Computed values

## reaction Al(CH3)3* → Al(CH3)2* + CH3* on Al/Sc-terminated Al3Sc(111) precovered with 2.5 Me-amd per nm², 2.03 nm² cell, Me-amd: N,N'-dimethylacetamidinate
r²SCAN+rVV10//rev-vdW-DF2 results
remark: this method puts whole depositions too far uphill; the layer rearranges into a higher form than its reference, and a lower one may exist
ΔE of reaction with adsorbates at infinite separation: -0.40 eV

## the aqueous equilibrium [RuO(OH)4] + C4H6O6 ⇌ [RuO2(C4H4O6)(H2O)] + 2 H2O, ligand, in any protonation state: L-tartrate
ωB97M-V/SMD//B3LYP-D4 with no outer waters results
remark: not checked against measurements, and ωB97M-V/SMD's mean absolute error on binding constants is 9.3 log units
log K value for the reaction at 25 °C: 0.8
standard Gibbs free energy of reaction at 25 °C: -4.5 kJ mol⁻¹

## GaN, rhenium-on-gallium substitution, charge +1, spin 1/2, about Cs symmetry, nucleus: Ga with 4 N at 1.94 to 1.97 Å, 3.34 Å from the atom with the most spin
DD-PBE0 on HSE06 geometries results
remark: the isotropic part lacks core polarization
isotropic hf interaction constant a of ⁶⁹Ga: -8.04 MHz
anisotropic part (A∥ − a<sub>iso</sub>)/2 of the ⁶⁹Ga hyperfine interaction: -0.44 MHz

## the reaction CH2C(O)CHCO* → CHC(O)CHCO* + H* on Rh(100)
rev-vdW-DF2 results
remark: not checked against measurements
ΔE of reaction with adsorbates at infinite separation: 0.38 eV

## CH<sub>3</sub>CH<sub>2</sub>I(ads) → CH<sub>2</sub>CH<sub>2</sub>I(ads) + H(ads) on Mo(110) at a PhEt precoverage of 1.7 nm⁻², 1.75 nm² cell, PhEt: ethylbenzene
optB88-vdW//rev-vdW-DF2 results
remark: the same calculation in rev-vdW-DF2 missed its lab check on clean surfaces' barriers; the layer rearranges into a higher form than its reference, and a lower one may exist; the search may have missed a lower arrangement of the layer; any barrier to entering the layer is left out; the saddle is mainly another motion than the bond's breaking; a reactant or product has no intact minimum; further bonds break past the saddle
energy of the activated complex relative to the reactant in the gas phase: -1.06 eV

## the reaction RuO4* → RuO3* + O* on Ru(0001) precovered with 5.9 CO per nm², 1.02 nm² cell
harmonic transition-state theory on rev-vdW-DF2 results
remark: this method missed its lab check on clean surfaces' barriers; may be too fast, as any rise to the separated fragments isn't counted
base-10 logarithm of the reaction probability per incident gas molecule at 300 °C, if not blocked by the layer: 0.0

## bare m-HfO<sub>2</sub>(-111) surface, N atom (in C2H6N; bonded to 2 C, and to Hf of the surface; N-C 1.45 to 1.46 Å, N-surface Hf 2.14 Å) of the adsorbed product of the step Hf(NMe2)3* → Hf(NMe2)2* + NMe2* (earlier: Hf(NMe2)4 dissociates at its bond to NMe2), coverage 0.76 × 10¹⁴ cm⁻²
r²SCAN ΔSCF on r²SCAN+rVV10 geometries results
remark: not checked against measurements; the product may have lower forms
N 1s binding energy shift relative to N bonded to 2 C and one Hf in gas-phase TDMAH: -0.82 eV
ΔBE_initial(N 1s) relative to N bound to 2 C and Hf in gas-phase TDMAHf: 0.26 eV
screening component of ΔE<sub>B</sub>(N 1s) vs. N bound to 2 C and Hf in TDMAH vapor: -1.08 eV

## bare (111)-oriented copper surface, C atom (bonded to 2 H and C, and to 3 Cu of the surface) of intact adsorbed C2H5, coverage 1.14 × 10¹⁴ cm⁻²
r²SCAN ΔSCF on r²SCAN+rVV10 geometries results
remark: not checked against measurements
XPS chemical shift of C 1s vs. C bonded to 4 H in CH<sub>4</sub>(g) (adsorbate-free surface work function added): -2.32 eV
initial-state C 1s binding energy shift (vs. C bound to 4 H in gaseous CH<sub>4</sub>, work function of the adsorbate-free surface added): 2.03 eV
final-state (FS) term of the C 1s CLS (ref. C bound to 4 H in CH<sub>4</sub> gas, adsorbate-free surface WF added): -4.35 eV

## reaction Hf(NH2)(Cp)* + H* → Hf(NH2)* + CpH* on Hf/N-terminated HfN(100)
r²SCAN+rVV10//rev-vdW-DF2 results
remark: the same calculation in rev-vdW-DF2 missed its lab check; close to its periodic image, so may depend on the cell's size; a lower minimum lies just before the saddle; only an estimate, as no saddle converged
activation barrier from reactants adsorbed at infinite separation: 2.39 eV

## N on O's site in a stack of monoclinic HfO2(001) between TiN(111) electrodes, 8.4 Å from the electrode's outer plane at interface 1, in the monoclinic HfO2, at a site bonded to 3 Hf, 6.3×10¹³ per cm²
DFT-r2SCAN results
remark: one site in one model; not checked against measurements
defect formation energy at the electrode Fermi level, referenced to N<sub>2</sub> and O<sub>2</sub> molecules: 3.12 eV

## hydroxylated α-Al2O3(0001), with 15.3 bridging OH per nm², surface O atom (bonded to H and 2 Al, and to Sn of the adsorbate; donating 2 H bonds to O; level with the adsorbate-free surface's top heavy atom) beside intact adsorbed SnCl2, coverage 0.73 per nm²
r²SCAN ΔSCF on r²SCAN+rVV10 geometries results
remark: its lab check passed, but had no case like this
O 1s core-level binding energy (CLBE, from the surface's pre-adsorption vacuum level, aligned to one measured peak): 536.13 eV
O 1s BE shift from the substrate signal: 1.89 eV
ΔBE_initial(O 1s) vs. substrate peak: 1.65 eV
relaxation contribution to the O 1s chemical shift with respect to the substrate peak: 0.24 eV

## amorphous GeSe2, reaction Se-Se + HBr → Se-Br + H-Se of one molecule with one Se-Se bond, at one 2.34 Å bond picked as typical, with the attacked Se bonded to 1 Se and 1 Ge, and the leaving Se to 1 Se and 1 Ge at an angle of 102° to the bond
r²SCAN+rVV10 results
remark: a learned potential made the glass
zero-point correction ΔE<sub>ZPE</sub> for the intact molecule adjacent to the bond before reaction (vs. isolated molecule and pristine glass): 0.03 eV

## alpha-quartz GeO<sub>2</sub>, interstitial hydrogen complexed with an yttrium-on-germanium substitution, charge +1, spin 1/2, about C1 symmetry, nucleus: H with 1 O at 0.99 Å, part of the defect, 2.55 Å from the atom with the most spin
PBEsol on HSE06 geometries results
remark: a lower, rearranged state exists
¹H isotropic hyperfine coupling constant: 0.11 MHz
¹H dipolar hyperfine coupling T (A∥ = a<sub>iso</sub> + 2T): 3.50 MHz
spin-up minus spin-down electron count in the atom's Voronoi cell: -0.001 electrons

## gas-phase formation of GeH<sub>2</sub>(OH)<sub>2</sub> and H<sub>2</sub> from GeH<sub>3</sub>OH and H<sub>2</sub>O by protonolysis
PBE0-D3(BJ)//ωB97X-D3(BJ) results
remark: the same calculation in ωB97M-V missed its lab check on activation energies
activation enthalpy at 298 K relative to the separated reactants on the singlet surface: 148.5 kJ mol⁻¹

## AlN, aluminum vacancy defect complexed with a magnesium-on-aluminum substitution, total magnetization (μB): 3 for q = -1, 2 for q = -2
DD-r²SCAN results
remark: the spin is unsure; the pair isn't bound at some charges; the carrier moves to other atoms on the way, and a lower barrier may exist; such barriers missed their lab check, and real ones can be far lower
hole capture barrier from Marcus theory (initial charge state -2): 1.53 eV

## single manganese adatom at the B-type step edge, with its triangular microfacet, on iridium (111)
transition-state theory on r²SCAN+rVV10 results
remark: this method missed its lab check on barriers
edge-diffusion jump rate per path along the base of the step at 25 °C: 620000 s⁻¹
edge-diffusion jump rate per path along the base of the step at 100 °C: 1.3e+07 s⁻¹
edge-diffusion jump rate per path along the base of the step at 250 °C: 4e+08 s⁻¹
edge-diffusion jump rate per path along the base of the step at 400 °C: 2.7e+09 s⁻¹

## gaseous PGMEA, name: 1-methoxy-2-propyl acetate
CCSD(T)//ωB97X-D3(BJ) results
first vertical ionization energy: 10.11 eV

## rhombohedral Bi<sub>2</sub>Se<sub>3</sub> [#166], hydrogen-on-selenium substitution, Wyckoff 6c, CN = 3 (Bi), d<sub>avg</sub> = 2.85 Å
HSE06 + a hydrogenic model with r²SCAN's band mass results
remark: spin-orbit coupling matters here, and is left out; this method missed its lab check
charge-state transition level (+/0) referenced to the VBM: 0.84 eV
charge-state transition level (+/0) under the CBM: 0.00 eV

## amorphous In2O3, reaction In-O + HBr → In-Br + H-O of one molecule with one In-O bond, at one 2.24 Å bond picked for a low transition state, with the attacked In bonded to 5 O, and the leaving O to 4 In at angles of 97°, 101° and 135° to the bond
PBE0-D3(BJ) on r²SCAN+rVV10 geometries results
remark: a learned potential made the glass
calculated E<sub>g</sub>(Γ) before the molecule arrives: 2.91 eV

## interstitial O near the interfaces of HfO<sub>2</sub> over SiO<sub>2</sub> on Si(110), 0.0 Å inside amorphous SiO<sub>2</sub> from interface 1 between SiO<sub>2</sub> and the upper (110) surface of Si, coordinated by 2 Si (q = +2) or 2 Si (q = 0)
DFT-HSE06 results
remark: one site in one model; one charge is only metastable; its rebonding leaves an atom further out short of a bond; a charge may be bound only by the small cell; this method missed its lab check; includes rebonding
ΔQ = (Σ m<sub>i</sub> ΔR_i²)^½ between charge states +2 and 0: 17.4 amu^½ Å

## the sublimation 1/2 In2(C5H10N)2(Me)4(s) → InC7H16N(g) (C5H10N has SMILES [NH-]C1CCCC1), molecular crystal, space group P21, hypothetical packing copied from the Al analogue
rev-vdW-DF2 results
remark: this method missed its lab check on differences between like compounds; the real compound may be bridged, and far less volatile; this functional's sublimation energies depend on the pseudopotentials
electronic energy change on sublimation (no vibrational terms): 163.1 kJ mol⁻¹
enthalpy of sublimation at 298 K: 156.7 kJ mol⁻¹

## m-ZrO<sub>2</sub>, sulfur-on-oxygen substitution, charge -1, spin 1/2, on the O site with 3 Zr at a mean 2.09 Å, about C1 symmetry, nucleus: Zr with 7 O at 2.07 to 2.28 Å, 3.17 Å from the atom with the most spin
DD-PBE0 on HSE06 geometries results
remark: hardly checked against measurements for such a metal; much of the isotropic part may be the PAW potential's error; the isotropic part is numerically unsure by about 3 MHz; the orbital term is left out, and may be large; the isotropic part lacks core polarization
⁹¹Zr Fermi contact term A<sub>iso</sub>: 31.7 MHz

## BiSbTe<sub>3</sub> [#10], beryllium-on-bismuth substitution, chemically ordered alloy
DD-RSH-CAM results
minimum Be–Te interatomic distance in charge state -1: 2.39 Å
beryllium displacement from the lattice site in the -1 charge state: 1.09 Å

## bare cubic TaN(100), distorted, N atom (bonded to 2 C and Ta; one of 3 alike) of intact adsorbed Ta(NMe2)5, coverage 0.65 per nm²
r²SCAN ΔSCF on r²SCAN+rVV10 geometries results
remark: its lab check passed, but had no case like this; the thin slab distorts; the surface is metastable, as it has a lower form; partly dissociated, with a bond stretched by over 18%; the slab is probably too thin, so it may be 0.4 eV off; the hole is probably overscreened in this small cell; a charge-transfer final state, so the main line may lie higher
N 1s binding energy (referenced to the Fermi level, calibrated to one measured line): 398.70 eV
N 1s BE shift from the substrate signal: 0.28 eV
relaxation contribution to the N 1s chemical shift with respect to the substrate peak: 1.32 eV

## the reaction AlH(CH3)2* → Al(CH3)2* + H* on Al-terminated RuAl(100) precovered with 16.7 O per nm², 1.07 nm² cell
optB88-vdW//rev-vdW-DF2 results
remark: the same calculation in rev-vdW-DF2 missed its lab check on clean surfaces' barriers; the layer has a lower arrangement that the search missed; the surface itself rearranges; the layer rearranges into a lower form than its reference; only an estimate, as no saddle converged
energy of the activated complex relative to the reactant in the gas phase: -2.11 eV

## amorphous InGaZnO4 with 6.9 OH per nm², reaction O-InEt2* + H2O → O-InEt(OH)* + C2H6 (co-reactant's ligand exchange; following O-H* + InEt3 → O-InEt2* + C2H6; the grafted In is bonded to two O of the surface), 1.16 nm² cell
transition-state theory on rev-vdW-DF2//r²SCAN+rVV10 results
remark: r2SCAN+rVV10 missed its lab check on barriers; one patch of a glass that a learned potential made; other bonds change too; the barrier may be largely the molecule's release from another site
log10 of the reaction rate per free site (s⁻¹) from the gas phase at 1 Torr and 100 °C: -4.9
log10 of the reaction rate per free site (s⁻¹) from the gas phase at 1 Torr and 200 °C: -3.5
log10 of the reaction rate per free site (s⁻¹) from the gas phase at 1 Torr and 300 °C: -2.5
log10 of the reaction rate per free site (s⁻¹) from the gas phase at 1 Torr and 400 °C: -1.8
log10 k for the surface reaction of the adsorbed reactant (k in s⁻¹, 100 °C): -4.4
log10 k for the surface reaction of the adsorbed reactant (k in s⁻¹, 200 °C): -0.9

## amorphous In-Ga oxide (In:Ga = 2:1), O atom (bonded to 2 In and 1 Ga; 2.76 Å from the defect) at interstitial H (charge -1; as a hydroxyl; nearest metals In at 2.5 Å, Ga at 2.7 Å, In at 2.8 Å, In at 2.8 Å and Ga at 2.9 Å)
DFT-r2SCAN results
remark: not checked against measurements; a learned potential made the glass; it may ionize in a larger cell; metals trap two of the electrons, and in HSE06 such forms are almost never as stable as charge +1; includes a lasting rearrangement of the glass; without the cell's charged background, about 0.2 eV higher per unit of positive charge; with the core hole its sign may differ
initial-state contribution to the O 1s binding energy shift from the average over O atoms in the defect-free film: -0.85 eV
initial-state ΔBE(O 1s) vs. the same atom without the defect: -0.17 eV

## P occupying W sites at the coincidence-lattice interface of tetragonal WSi<sub>2</sub>(110) against N-terminated TiN(111), interfacial solute density of one atom per 0.71 nm², 4:9 surface cells in coincidence at 0.2°, TiN side strained by 1.2% and 0.4%
RPBE results
remark: not checked against measurements; an idealized interface, with no sites tried inside the TiN; the solute relaxes over 1 Å off that site
solute segregation energy to the energetically preferred site from a substitutional site in bulk WSi<sub>2</sub> (negative if bound): -4.00 eV

## 4H-SiC, carbon vacancy defect complexed with a vanadium-on-silicon substitution, in the hh configuration (C on h, Si on h), M = 1 μB (q = +2) and 2 μB (q = +1), metastable structure at q = +2
DFT-r2SCAN results
remark: one charge would lose its carrier to a band; such energies were too low in their lab check
classical (Franck-Condon) emission energy for radiative electron capture at charge +2: 2.44 eV
vertical excitation energy from the VBM to the defect level, initial charge state +2: 0.17 eV

## amorphous ternary oxide containing indium and zinc in a mole ratio of 1 to 2, Zn atom (bonded to 4 O at 1.93 to 2.03 Å), quenched structure 3, no defects
HSE06 on r²SCAN geometries results
remark: such values missed their lab check; a learned potential made the glass
⁶⁷Zn quadrupole coupling C_Q (eQV_zz/h): 25.4 MHz

## Zn-for-Co substitution at the coincidence-site-lattice interface of CoSi<sub>2</sub>(111) (Si-terminated) and β-Si<sub>3</sub>N<sub>4</sub>(0001), interfacial solute density of one atom per 0.49 nm², 4:1 surface cells in coincidence at 0°, Si<sub>3</sub>N<sub>4</sub> side strained by -1.2% and -1.2%
DFT-PBEsol results
remark: not checked against measurements; an idealized interface, with no sites tried inside the Si3N4; depends on the coverage, as the cell is narrow
solute segregation energy to the energetically preferred site from a substitutional site in bulk CoSi<sub>2</sub> (negative if bound): -0.83 eV

## alpha-AlF<sub>3</sub>, lead-on-aluminum substitution
DD-RSH-CAM results
remark: this method missed its lab check on levels
zero-phonon energy for hole capture at a centre of charge 0: 7.90 eV
Franck-Condon shift d<sub>FC</sub> for capture of a hole by a center of charge 0: 2.18 eV
⟨ħω⟩ (h⁺ capture, initial q = 0): 79 meV
lower-bound Huang-Rhys factor for capture of a hole by the defect with charge 0: 27.7
crossing-point barrier for nonradiative multiphonon hole capture by the center in charge state 0: 3.75 eV
vertical emission energy for radiative hole capture by the 0 state: 5.72 eV